crystal; space group; case; theory; remark; result
CaCu2P2(100) slab; P4/nmm; 4.0 Å thick layer; r2SCAN; -; D(E) averaged from about 0.2 eV below to about 0.2 eV above EF 0.410 states/eV per atom
TiNbCAs(11-20) slab; P-3m1; 8.1 Å thick layer; r2SCAN; -; D(E) averaged from about 0.2 eV below to about 0.2 eV above EF 0.340 states/eV per atom
LaPdMnGe2; I-4m2; -; HISS; -; "D(E) averaged from about 0.2 eV below to about 0.2 eV above EF 0.219 states/eV per atom; electron spin polarization in an energy window around EF 23.05 %; maximum spin magnetic moment on a single atom 4.260 μB"
TaWSi4; P4/mmm; (110) surface, 9.1 Å film; HSE06; -; D(E) averaged from about 0.2 eV below to about 0.2 eV above EF 0.455 states/eV per atom
nickel diantimonide(001) slab; Pa-3; 9.3 Å thick layer; HSE06; -; D(E) averaged from about 0.2 eV below to about 0.2 eV above EF 0.269 states/eV per atom
PdAu4Ag4; I4/mmm; -; PBEsol; -; D(E) averaged from about 0.2 eV below to about 0.2 eV above EF 0.253 states/eV per atom
Ru2NiCu(110) slab; P4/mmm; 5.4 Å thick layer; PBEsol; -; D(E) averaged from about 0.2 eV below to about 0.2 eV above EF 1.599 states/eV per atom
Sc3Zn2Ga; P-3m1; -; LDA; -; D(E) averaged from about 0.2 eV below to about 0.2 eV above EF 0.821 states/eV per atom
Hf5MnRh4; P4/mmm; -; PBEsol; doubtful; D(E) averaged from about 0.2 eV below to about 0.2 eV above EF 0.744 states/eV per atom
CoPdNi(100) slab; C2/m; 21.3 Å thick layer; PBEsol; -; "D(E) averaged from about 0.2 eV below to about 0.2 eV above EF 1.006 states/eV per atom; electron spin polarization in an energy window around EF -70.63 %; maximum spin magnetic moment on a single atom 1.903 μB"
Sc5AuCu4; P4/mmm; (110) surface, 9.2 Å film; r²SCAN+D3(BJ); -; D(E) averaged from about 0.2 eV below to about 0.2 eV above EF 0.888 states/eV per atom
Fe4Co(010) slab; Fmmm; 5.9 Å thick layer; r2SCAN; -; "D(E) averaged from about 0.2 eV below to about 0.2 eV above EF 0.734 states/eV per atom; electron spin polarization in an energy window around EF -65.06 %; maximum spin magnetic moment on a single atom 3.009 μB"
NiCuSn2; P-3m1; -; SCAN+rVV10; -; "D(E) averaged from about 0.2 eV below to about 0.2 eV above EF 0.381 states/eV per atom; average band velocity magnitude at EF 8.789 10⁵ m/s"
SrHfIr2Al(100) slab; I-4m2; 4.2 Å thick layer; HLE17; -; D(E) averaged from about 0.2 eV below to about 0.2 eV above EF 0.852 states/eV per atom
MoAlSb; -; thin (100)-oriented layer, thickness ~9 Å, Ga replacing the outermost Al atoms; r2SCAN; -; D(E) averaged from about 0.2 eV below to about 0.2 eV above EF 0.695 states/eV per atom
Ta3WRu2; -; thin (101)-oriented layer, around 9 Å thick, {310} surface in the parent cubic setting, substitutional Cu on the outermost Ru sites; r2SCAN; -; D(E) averaged from about 0.2 eV below to about 0.2 eV above EF 0.744 states/eV per atom
ThCuPO; P4/nmm; -; EV93; -; D(E) averaged from about 0.2 eV below to about 0.2 eV above EF 0.046 states/eV per atom
Sc2MnRh3(100) slab; Cmmm; 8.7 Å thick layer; r²SCAN+rVV10; -; "D(E) averaged from about 0.2 eV below to about 0.2 eV above EF 0.493 states/eV per atom; electron spin polarization in an energy window around EF -14.30 %; maximum spin magnetic moment on a single atom 4.329 μB"
NbRu6Al5(001) slab; Immm; 19.1 Å thick layer; SG4; -; D(E) averaged from about 0.2 eV below to about 0.2 eV above EF 0.733 states/eV per atom
Mg4NbPd5(110) slab; P4/mmm; 8.3 Å thick layer; r2SCAN; -; D(E) averaged from about 0.2 eV below to about 0.2 eV above EF 0.512 states/eV per atom
Fe9Ge(010) slab; C2/m; 4.0 Å thick layer; r2SCAN; -; "D(E) averaged from about 0.2 eV below to about 0.2 eV above EF 0.803 states/eV per atom; electron spin polarization in an energy window around EF -43.01 %; maximum spin magnetic moment on a single atom 3.065 μB"
Sc3Pd2Al3Si; P-62m; -; BLYP; -; D(E) averaged from about 0.2 eV below to about 0.2 eV above EF 0.441 states/eV per atom
ScPdGa(10-10) slab; P-62m; 12.6 Å thick layer; r2SCAN; -; D(E) averaged from about 0.2 eV below to about 0.2 eV above EF 0.600 states/eV per atom
CaCu2Al; R3m; (11-20) surface, 8.3 Å film; r2SCAN; -; D(E) averaged from about 0.2 eV below to about 0.2 eV above EF 0.631 states/eV per atom